Calculated properties

r2SCAN+rVV10 and r2SCAN run on TlAgTeO3 (Iba2, no. 45) finished: maximum thickness-shear electromechanical coupling coefficient k² = 7.4 %, maximum effective transverse piezoelectric stress constant of a clamped thin film = 0.47 C/m², largest piezoelectric energy harvesting (PEH) figure of merit = 1.4 GPa
DFT-r2SCAN run on BaSrZn2O2Te2 (P3m1, no. 156) finished: maximum thickness-shear electromechanical coupling coefficient k² = 3.8 %, maximum effective transverse piezoelectric stress constant of a clamped thin film = 0.28 C/m², largest piezoelectric energy harvesting (PEH) figure of merit = 0.79 GPa
DFT-r2SCAN run on HgBeSe2 (mercury beryllium selenide) (I-42d, no. 122) finished: maximum thickness-shear electromechanical coupling coefficient k² = 1.1 %, maximum effective transverse piezoelectric stress constant of a clamped thin film = 0.23 C/m², largest piezoelectric energy harvesting (PEH) figure of merit = 0.4 GPa
DFT-r2SCAN run on NaBrO3 (P2_13, no. 198) finished: maximum thickness-shear electromechanical coupling coefficient k² = 0.1 %, maximum effective transverse piezoelectric stress constant of a clamped thin film = 0.04 C/m², largest piezoelectric energy harvesting (PEH) figure of merit = 0.03 GPa
r2SCAN+rVV10 and r2SCAN run on Ca2ZnSb2 (calcium zinc antimonide) (Cmc2_1, no. 36) finished: maximum thickness-shear electromechanical coupling coefficient k² = 27.2 %, maximum effective transverse piezoelectric stress constant of a clamped thin film = 1.65 C/m², largest piezoelectric energy harvesting (PEH) figure of merit = 11.6 GPa
DFT-r2SCAN run on brownmillerite Sr2In2O5 (Ima2, no. 46) finished: maximum thickness-shear electromechanical coupling coefficient k² = 7.7 %, maximum effective transverse piezoelectric stress constant of a clamped thin film = 1.11 C/m², largest piezoelectric energy harvesting (PEH) figure of merit = 8.6 GPa
r2SCAN+rVV10 and r2SCAN run on Cd2ZnTe2Se (Cmc2_1, no. 36) finished: maximum thickness-shear electromechanical coupling coefficient k² = 0.7 %, maximum effective transverse piezoelectric stress constant of a clamped thin film = 0.17 C/m², largest piezoelectric energy harvesting (PEH) figure of merit = 0.3 GPa
DFT-r2SCAN run on CdGaON (Pca2_1, no. 29) finished: maximum thickness-shear electromechanical coupling coefficient k² = 9.9 %, maximum effective transverse piezoelectric stress constant of a clamped thin film = 1.32 C/m², largest piezoelectric energy harvesting (PEH) figure of merit = 14.4 GPa